Simulation summary

Formula, Space group, System, Method, Remark, Result
4H-SiC, P63mc, "F on C's site next to P on C's site, in its lowest form at each charge", DFT-HSE06, not checked against measurements, "relaxation volume ΔV_rel of the 0 charge state 16.9 Å3; dE_f/dε for biaxial strain in the (001) plane, tension positive, q = 0 -166 meV/%; lowest slope of formation energy vs. tensile strain among defect orientations, uniaxial stress along [100], charge 0 -175 meV/%; maximum ∂E_form/∂ε over orientations, uniaxial tension along [100] with lateral relaxation, charge state 0 9 meV/%"
theta-alumina, -, "Cu_i defect, in the lowest form on its migration path", DFT-PBEsol, not checked against measurements, "ΔV_rel (q = +1, E_F = E_V) 12.1 Å3; relaxation volume ΔV_rel of the +1 charge state, Fermi energy at the conduction band edge 19.3 Å3"
Mo, Im-3m, Fe on Mo's site, RPBE, the same calculation in PBEsol missed its lab check, "relaxation volume ΔV_rel -3.1 Å3; formation energy sensitivity to equibiaxial tensile strain in the (110) plane, ∂E_form/∂ε 53 meV/%; slope of defect formation energy vs. axial tensile strain, uniaxial stress in the [100] direction 24 meV/%"
hcp ruthenium, "P63/mmc, #194", "V_Ru–Si_Ru complex, in the lowest form on its migration path", DFT-PBEsol, a rival form or path lies close; this method missed its lab check, relaxation volume ΔV_rel -4.9 Å3
LaSi2 (lanthanum disilicide), "I41/amd, #141", C substituting for Si in an off-center position, DFT-r2SCAN, a host atom left its site as it relaxed, "defect relaxation volume (216-site supercell) -6.1 Å3; minimum interatomic distance between the defect atom and Si 1.80 Å; C defect-atom offset from the site center, Δr 0.92 Å; Bader charge on the C point-defect atom -2.45 e"
wurtzite AlN, P63mc, "O on N's site, in its lowest form at each charge", DFT-r2SCAN, not checked against measurements, "ΔV_rel (q = +1, E_F = E_V) -0.7 Å3; relaxation volume ΔV_rel of the +1 charge state, Fermi energy at the conduction band edge 6.1 Å3; dΔE_f/dε for (001) in-plane biaxial strain (positive in tension), q = +1, ε_F = 0 at the VBM 108 meV/%; strain derivative of the defect formation energy under uniaxial tension along [100], charge state +1, Fermi level at the VBM 39 meV/%"
diamond cubic silicon, "Fd-3m, #227", "substitutional vanadium impurity, in its lowest form at each charge", DFT-HSE06, the spin is unsure, "relaxation volume ΔV_rel of the 0 charge state 6.0 Å3; minimum dE_f/dε over defect orientations for biaxial tensile strain in the (001) plane, charge state 0 -62 meV/%; largest (most positive or least negative) strain derivative of the formation energy among defect orientations, (001) biaxial tension, q = 0 -16 meV/%; lowest slope of formation energy vs. tensile strain among defect orientations, uniaxial stress along [110], charge 0 -29 meV/%; maximum ∂E_form/∂ε over orientations, uniaxial tension along [110] with lateral relaxation, charge state 0 -7 meV/%"
ordered Hf0.5Zr0.5O2, "Pc, #7", "La_Hf defect, an ordered alloy, in its lowest form at each charge", DD-r2SCAN, not checked against measurements, "ΔV_rel (q = -1, E_F = E_V) 14.7 Å3; relaxation volume ΔV_rel of the -1 charge state, Fermi energy at the conduction band edge 12.5 Å3; dΔE_f/dε for (001) in-plane biaxial strain (positive in tension), q = -1, ε_F = 0 at the VBM -279 meV/%; strain derivative of the defect formation energy under uniaxial tension along [100], charge state -1, Fermi level at the VBM -59 meV/%"